compound & case & theory & remark & result \\
\hline
GaV$_2$C MAX phase & - & PBEsol & not checked against measurements & squared Drude plasma frequency (ħω_p)² along a 19.5 eV²; (ħω_p,c)² 8.74 eV² \\
α-gallium nitride & ($\mathrm{Sc_{Ga}}$–$\mathrm{H_{i}}$) defect complex, net spin 1 μB at charge 0 and 0 μB at charge -1 & r2SCAN & one charge is never the lowest (negative U); the pair isn't bound at some charges; this method missed its lab check & (1-/0) level relative to the valence band maximum 1.09 eV; (1-/0) level's depth below the conduction band minimum 1.27 eV \\
gas-phase ion-pair formation e⁻ + Co(CO)(NO)(CNMe) → Co(NO)(CNMe)⁻ + CO⁺ + e⁻ & CNMe: methyl isocyanide & PBE0-D3(BJ)//ωB97X-D3(BJ) & not checked against measurements & thermochemical reaction threshold ΔE(0 K) 14.41 eV \\
fluorinated wurtzite ZnO(10-10), with 11.9 F per nm² & surface Zn atom (bonded to 3 F and O; 1.4 Å below the surface's top heavy atom; one of 4 alike) & r²SCAN on r²SCAN+rVV10 geometries & the surface is metastable, as it has a lower form & Bader charge on Zn in the ground state 1.45 e; Bader atomic charge q(Zn) in the core-hole final state, hole charge counted 2.05 e \\